amorphous Fe₀.₆₈Ta₀.₁₆Cu₀.₀₇P₀.₀₉ alloy by DFT (r2SCAN) (remark: a learned potential made the glass; some cells are partly ordered) → harmonic heat capacity (500 K) 0.326 J/(g K), harmonic heat capacity (600 K) 0.329 J/(g K)
amorphous Co₀.₅₈Zr₀.₀₈Si₀.₁₈B₀.₁₆ alloy by DFT (r2SCAN) (remark: a learned potential made the glass) → harmonic heat capacity (500 K) 0.486 J/(g K), harmonic heat capacity (600 K) 0.495 J/(g K)
a-Zn₀.₆₉W₀.₁₉Ge₀.₁₂O₁.₅ by r2SCAN+rVV10 (remark: a learned potential made the glass) → harmonic heat capacity (100 K) 0.205 J/(g K), harmonic heat capacity (150 K) 0.286 J/(g K), harmonic heat capacity (200 K) 0.345 J/(g K), harmonic heat capacity (250 K) 0.390 J/(g K), harmonic heat capacity (300 K) 0.423 J/(g K), harmonic heat capacity (400 K) 0.467 J/(g K)
an amorphous solid of 70.0% TeO2, 30.0% B2O3 by moles by r2SCAN+rVV10 (remark: a learned potential made the glass) → harmonic heat capacity (100 K) 0.199 J/(g K), harmonic heat capacity (150 K) 0.281 J/(g K), harmonic heat capacity (200 K) 0.348 J/(g K), harmonic heat capacity (250 K) 0.402 J/(g K), harmonic heat capacity (300 K) 0.446 J/(g K), harmonic heat capacity (400 K) 0.511 J/(g K)